DFT results

Calculations on the gas-phase reaction BiH2(nPr) → BiH + C3H8 with r2SCAN-D4//PBE0-D3(BJ) (remark: not checked against measurements; spin-orbit coupling is treated only roughly) yield a heat of reaction at 298 K (ΔH, negative if exothermic) of -26.2 kJ/mol. Calculations on the gas-phase reaction CH3OH → CH3 + OH with RPBE//PBE0-D3(BJ) yield a ΔH$_{rxn}$ at 298 K of 359.8 kJ/mol.